Computed values

ordered Ga0.75Al0.25P in P-43m, Ta substituting for Al, an ordered alloy by r2SCAN → distance from the Ta atom to its nearest neighbour, P (charge +1) 2.42 Å, displacement of the Ta atom from the lattice site (charge +1) 0.01 Å, distance from the Ta atom to its nearest neighbour, P (charge 0) 2.44 Å, displacement of the Ta atom from the lattice site (charge 0) 0.01 Å